Simulation summary

Rh5Mg2B2P [P4/mbm] | r²SCAN | rigidity modulus: 75.4 GPa | Young's modulus of elasticity: 202 GPa | Poisson coefficient: 0.34 | ρ_calc: 8.27 g/cc | inverse volume compressibility: 211 GPa | universal anisotropy factor A_U: 0.31
RbNaTeO4 [P63] | HSE06 | calculated bandgap: 4.64 eV